Simulation summary

1. Sc4Ga3Si5 (space group #8): PBEsol S-wave velocity of the polycrystalline material 3.661 km/s, Debye characteristic temperature from elastic data 472.3 K
2. Mg2Cd2S3Se (space group Cm): PET-OMAD-S (machine-learned potential) S-wave velocity of the polycrystalline material 2.007 km/s, Debye characteristic temperature from elastic data 232.2 K